Computed values

compound & system & theory & shortest bond from adsorbate Sn to surface O [Å] & shortest bond from adsorbate N to surface Zn [Å] & largest change in Sn-N bond length on adsorption [Å] & largest change in C-N bond length on adsorption [Å] & largest change in C-H bond length on adsorption [Å] \\
\hline
Sn(NMe2)4 adsorbed on bare wurtzite ZnO(10-10) & molecular adsorption, coverage 0.75 nm⁻² & r²SCAN+rVV10 & 2.09 & 1.98 & 0.241 & 0.028 & 0.011 \\